r²SCAN run on GeSi4C4Sn in Cm, no. 8, Ga substituting for Ge (Ga_Ge), 1/5 substitution finished: unit-cell parameter a = 5.575 Å, cell length b = 17.85 Å, lattice parameter c = 3.107 Å, average distance from the dopant site to its 4 nearest neighbors = 2.527 Å, volume change per atom = -0.057 %
r²SCAN run on Sn6Cu3Au2Co in P3m1, no. 156, neutral missing Cu atom (v_Cu) (next to 1 Au, 1 Cu and 6 Sn), 36-atom host supercell, chemical potentials taken from the elemental phases finished: E_f = 0.37 eV
rVV10 run on La2STe2 in Cmc21, no. 36, Bi substituting for Te (Bi_Te) (10-fold site), 1/12 substitution finished: total spin moment per cell = 1 Bohr magnetons, maximum spin magnetic moment on a single atom = 0.345 Bohr magnetons
SevenNet-l3i5 (machine-learned potential) run on Ni5HfSc4 in P4/mmm, no. 123, neutral Sc on the Hf site (Sc_Hf), 40-atom host supercell, chemical potentials taken from the elemental phases finished: E_f = -0.12 eV